Computed values

compound, space group, case, method, remark, result
BaSn, R-3m, -, TPSS, doubtful: it includes the strain energy of another functional's geometry, heat of formation -0.39 eV per atom
LaZn2GaAl, No. 44, at 2 GPa, r2SCAN, -, calculated VBM–CBM gap 0.00 eV
Sc4In3N7, No. 139, I4/mmm order with 57% unlike pairs, PBEsol, -, heat of formation -1.08 eV per atom
Sr3RuS6, No. 167, -, HSE06, doubtful: it includes the strain energy of another functional's geometry, heat of formation -1.10 eV per atom
TiMnTe4, No. 164, -, MGGAC, -, net magnetization 0.51 μ_B/atom
Mn4Co3Pt, No. 123, -, HSE06, -, calculated VBM–CBM gap 0.00 eV
TiMoReSe6, Cm, on the lattice of TiMoReS6, r²SCAN+rVV10, -, calculated VBM–CBM gap 0.00 eV
Ba3SrGe2O8, Amm2, -, HSE06, -, calculated Eg (direct) 4.428 eV